{"compound": "MgPb3I8", "space_group": "P2/m", "system": "sheet, 2 layers", "method": "PBE0@PBE", "EA [eV]": 3.02}
{"compound": "Rh3Si2", "space_group": "P-3m1, no. 164", "system": "neutral vacant Rh site (11-fold site), -1% biaxial (0001) strain, 30-atom supercell, Si-rich conditions", "method": "SevenNet-0 (machine-learned potential)", "formation enthalpy [eV]": 0.03}